cubic zirconium trialuminide was studied in DFT (r2SCAN), where its wavelength of the reflectance dip equals 560 nm and its reflectivity at the dip equals 44 %.
Within DFT (r2SCAN), BaAg4In4 (P42/nmc) is found to have a wavelength of the reflectance dip of 500 nm and a reflectivity at the dip of 64 %.
Sc4In3Ga (P4/mmm) was studied in DFT (r2SCAN), where its wavelength of the reflectance dip equals 690 nm and its reflectivity at the dip equals 46 %.
Zr4CuZn (No. 123) was studied in DFT (r2SCAN), where its wavelength of the reflectance dip equals 520 nm and its reflectivity at the dip equals 55 %.
Within DFT (r2SCAN), Mg2TiRh3 (No. 123) is found to have a wavelength of the reflectance dip of 550 nm and a reflectivity at the dip of 48 %.
Within r²SCAN+rVV10, Cu2GeSiTe4 (No. 42) is found to have a wavelength of the reflectance dip of 630 nm and a reflectivity at the dip of 36 %.
Within DFT (r2SCAN), CaY2Mg3 (No. 123) is found to have a wavelength of the reflectance dip of 490 nm and a reflectivity at the dip of 51 %.
Within DFT (r2SCAN), ZrNiCuAl (F-43m) is found to have a wavelength of the reflectance dip of 530 nm and a reflectivity at the dip of 39 %.
Within DFT (r2SCAN), SrAu2Sn (No. 194) is found to have a wavelength of the reflectance dip of 470 nm and a reflectivity at the dip of 42 %.
IrPd4Al5 (No. 123) was studied in DFT (r2SCAN), where its wavelength of the reflectance dip equals 480 nm and its reflectivity at the dip equals 25 %.
Within r²SCAN+rVV10, Ba2IrNSe (P4/mmm) is found to have a wavelength of the reflectance dip of 400 nm and a reflectivity at the dip of 21 %.
Within DFT (r2SCAN), Zr5Rh6Zn (No. 71) is found to have a wavelength of the reflectance dip of 560 nm and a reflectivity at the dip of 40 %.
Cr2C (Pnnm) was studied in DFT (r2SCAN), where its wavelength of the reflectance dip equals 440 nm and its reflectivity at the dip equals 47 %.
Within DFT (r2SCAN), GeP4 (P21/c) is found to have a wavelength of the reflectance dip of 450 nm and a reflectivity at the dip of 46 %.
Within DFT (r2SCAN), TiCu2Zn3 (No. 194) is found to have a wavelength of the reflectance dip of 520 nm and a reflectivity at the dip of 42 %.
Within DFT (r2SCAN), Hf3Fe2Ir (P4/mmm) is found to have a wavelength of the reflectance dip of 470 nm and a reflectivity at the dip of 46 %.
RhGa5 (I4/mcm) was studied in DFT (r2SCAN), where its wavelength of the reflectance dip equals 410 nm and its reflectivity at the dip equals 58 %.
Ti4Ir3Cu (No. 69) was studied in DFT (r2SCAN), where its wavelength of the reflectance dip equals 480 nm and its reflectivity at the dip equals 44 %.
Within DFT (r2SCAN), Ti2Pd2Cu2InGa (No. 115) is found to have a wavelength of the reflectance dip of 520 nm and a reflectivity at the dip of 38 %.
Within DFT (r2SCAN), CrRh5Pd2 (I4/mmm) is found to have a wavelength of the reflectance dip of 470 nm and a reflectivity at the dip of 72 %.
NbPd8 (No. 139) was studied in DFT (r2SCAN), where its wavelength of the reflectance dip equals 600 nm and its reflectivity at the dip equals 62 %.
Within DFT (r2SCAN), Sc4RuIr (P4/mmm) is found to have a wavelength of the reflectance dip of 460 nm and a reflectivity at the dip of 37 %.
ullmannite-type PdSbSe was studied in DFT (r2SCAN), where its wavelength of the reflectance dip equals 480 nm and its reflectivity at the dip equals 43 %.
Within DFT (r2SCAN), Sr2Pd6SiB (R-3m) is found to have a wavelength of the reflectance dip of 720 nm and a reflectivity at the dip of 40 %.
LaFeCo2 (No. 166) was studied in DFT (r2SCAN), where its wavelength of the reflectance dip equals 540 nm and its reflectivity at the dip equals 52 %.
TiTaVRh (No. 99) was studied in DFT (r2SCAN), where its wavelength of the reflectance dip equals 410 nm and its reflectivity at the dip equals 48 %.
PrCu4Al8 (No. 139) was studied in DFT (r2SCAN), where its wavelength of the reflectance dip equals 600 nm and its reflectivity at the dip equals 62 %.
Within DFT (r2SCAN), MgCoSi (P4/nmm) is found to have a wavelength of the reflectance dip of 440 nm and a reflectivity at the dip of 38 %.
Within DFT (r2SCAN), TaNbPd2 (No. 47) is found to have a wavelength of the reflectance dip of 420 nm and a reflectivity at the dip of 45 %.
La2Pd3Ga (No. 69) was studied in DFT (r2SCAN), where its wavelength of the reflectance dip equals 510 nm and its reflectivity at the dip equals 42 %.
ScTi3Rh12 (P4/mmm) was studied in DFT (r2SCAN), where its wavelength of the reflectance dip equals 490 nm and its reflectivity at the dip equals 62 %.
Y6P3TeSe2 (C2/m) was studied in DFT (r2SCAN), where its wavelength of the reflectance dip equals 650 nm and its reflectivity at the dip equals 13 %.